crystal  symmetry  system  method  remark  result
AsH3 adsorbate on a fluorinated m-HfO2(-111) slab, 18.3 F atoms/nm²  -  coverage 0.76 per nm², intact  r²SCAN+rVV10  the surface is metastable, as it has a lower form; a bond of the surface opens  d_min(As_ads-Hf_surf) 3.07 Å; maximum adsorption-induced As–H bond length change -0.017 Å
C54 TiSi2 (131) twin boundary with P substituting for Si  -  2.74 solute atoms per nm², with a the shortest axis and c the longest  PBEsol + Landauer transport  the same calculation in r2SCAN missed its lab check on pure metals' clean boundaries; may not be converged  change in specific resistance relative to the clean grain boundary -0.060 fΩ m²; RA product 1.86 fΩ m²; mean probability of electron backscattering at the interface 53.6 %; Landauer G/A 0.2886 ×10¹⁵ S/m²
diamond cubic Si  Fd-3m  interstitial C next to interstitial C, charge -1, spin 1/2, about Cs symmetry, nucleus: Si with 4 Si at 2.32 to 2.36 Å, 5.12 Å from the atom with the most spin, mean of 2 alike  PBEsol on HSE06 geometries  -  Voronoi atomic spin population ρ 0.014 electrons
a-InGaZnO4 (cooling rate 270 K/ps)  -  Ga atom (bonded to 5 O; 3.94 Å from the defect) at an O vacancy (charge +2; the missing O was bonded to 1 Ga and 2 Zn; nearest metals Ga at 2.0 Å, Ga at 3.0 Å, Zn at 3.0 Å, Zn at 3.0 Å and Ga at 3.1 Å)  HSE06 on r²SCAN geometries  such values missed their lab check; a learned potential made the glass; includes a lasting rearrangement of the glass  NQCC C_Q for Ga-71 -19.4 MHz
SiO2(101) (α-cristobalite, 4.9 single silanols/nm²)  -  band of the O-H stretch of weakly hydrogen-bonded OH bonded to Si (one mode per cell) at the reacting site before the step O-H* + RuCp2 → O-Ru(C5H5)* + CpH, 1.6 nm² cell  rev-vdW-DF2  not checked against measurements  IR intensity per cell with the field normal to the surface 17 km/mol
gaseous ZnMe(dmae)  -  name: (2-dimethylaminoethoxo)(methyl)zinc  ωB97X-D3(BJ)  -  distance from central Zn to ligand C 1.949 Å; Zn–O interatomic distance 1.844 Å; Zn–N interatomic distance 2.219 Å; C-Zn-N bond angle 116 degrees; C-Zn-O bond angle 158 degrees; N-Zn-O bond angle 86 degrees
(001)Si/Si4O5N2 structure  -  Si atom (bonded to 3 Si at 2.27 to 2.36 Å; 0.0 Å from the defect's centre; 1.4 Å into the Si from the interface) at a Si dangling bond (backed by three Si, a model of the Pb1 centre) (charge +1; 1.4 Å into the Si from the interface) in a stack  HSE06  one small model of the interface  IAO partial charge on Si in the ground state 0.18 e
pair of neutral Si and Ni atoms in vacuum  -  lowest electronic state found, relative to the separate atoms  scalar-relativistic Hartree-Fock  not checked against measurements  two-body interaction energy at 1.1 Å separation 35.64 eV; two-body interaction energy at 1.2 Å separation 23.76 eV; two-body interaction energy at 1.3 Å separation 15.91 eV; two-body interaction energy at 1.4 Å separation 10.66 eV; two-body interaction energy at 1.5 Å separation 7.202 eV; two-body interaction energy at 1.6 Å separation 4.891 eV
pair of neutral Si and Zn atoms in vacuum  -  lowest electronic state found, relative to the separate atoms  scalar-relativistic CCSD(T)  not checked against measurements  two-body interaction energy at 0.2 Å separation 8019.4 eV; two-body interaction energy at 0.25 Å separation 5038.6 eV; two-body interaction energy at 0.3 Å separation 3294.1 eV; two-body interaction energy at 0.35 Å separation 2226.9 eV; two-body interaction energy at 0.4 Å separation 1546.6 eV; two-body interaction energy at 0.45 Å separation 1108.3 eV
the reaction CH3C(CH2)CH2* → tmm* + H* on Cu(111)  -  tmm: trimethylenemethane  rev-vdW-DF2  not checked against measurements  reaction energy at infinite separation of the adsorbed species 0.38 eV
gas-phase dissociation YCl2(SMe) → YCl2 + SMe  -  -  CCSD(T)//ωB97X-D3(BJ)  not checked against measurements  bond strength (BDE, 0 K) 3.77 eV
CC(O)CHCO adsorbed on the Co (0001) facet  -  -  optB88-vdW//rev-vdW-DF2  the same calculation in rev-vdW-DF2 missed its lab check  E_f [CH4(g)/H2O(g)/H2(g) reference] 6.14 eV
4H-SiC  P63mc  Zn on Si's site, 4H polytype, charge -1, spin 1/2, on the hexagonal site of Si, about Cs symmetry  DD-PBE0 on HSE06 geometries  -  spin population summed over all C atoms 0.87 electrons; spin population summed over all Si atoms 0.05 electrons; spin population summed over all Zn atoms 0.08 electrons
gas-phase ion-pair formation e⁻ + Co(CO)(NO)(NCMe) → Co(CO)(NO)⁻ + MeCN⁺ + e⁻  -  NCMe: acetonitrile  r²SCAN-D4//ωB97X-D3(BJ)  not checked against measurements  E_th (thermochemical, 0 K) 11.53 eV
a-In–Ga–Zn–O with cation ratio In:Ga:Zn = 1:1:4  -  O vacancy (charge +1)  r²SCAN  not checked against measurements; a learned potential made the glass; such forms are almost never the stable ones; some sites may ionize in a larger cell  rms width of the whole ESR spectrum from In, Ga and H hyperfine splittings (mean of 21 sites) 74.2 mT; minimum standard deviation of the full EPR spectrum due to In, Ga and H hyperfine coupling among 21 sites 3.4 mT; σ of the entire EPR pattern (In, Ga and H hfs), max of 21 sites 402.8 mT; 1σ variation in the total rms hyperfine broadening of the ESR spectrum by In, Ga and H nuclei over 21 sites 92.3 mT
solid Al2(C12H18N2O2)(Me)4 (C12H18N2O2 has SMILES CC([O-])=CC(C)=NCCN=C(C)C=C(C)[O-])  -  molecular crystal, space group P-1, 1 formula unit per primitive cell  rev-vdW-DF2  this method missed its lab check on differences between like compounds  ΔZPE of sublimation -7.0 kJ mol⁻¹